Computed values

crystal	method	hole barrier from the first layer into the second [eV]	calculated first layer's gap [eV]	calculated second layer's gap [eV]
BaZrO3/Sr0.5Pb0.5Zr0.25Hf0.75O3 on Sr0.5Pb0.5Zr0.25Hf0.75O3(001)	a dielectric-dependent hybrid + SOC	-1.124	5.287	4.312